1. PoBr2 (P21/c): r2SCAN+rVV10, with polar phonons by Feynman's polaron Fröhlich polaron mass for electrons 0.804 m0, hole large-polaron effective mass 1.581 m0